First-principles data

Task: estimate the LAK ΔSCF on r²SCAN geometries result for the O atom (of those within 4 Å) whose 1s level changes most at an O vacancy (charge +2) in amorphous indium gallium zinc oxide with an atomic ratio of In:Ga:Zn = 1:3:6 (remark: not checked against measurements; a learned potential made the glass; some sites aren't minima in HSE06; most sites include a lasting rearrangement of the glass).
Answer: 1σ spread of the O 1s core-level binding-energy shift over 37 sites 0.54 eV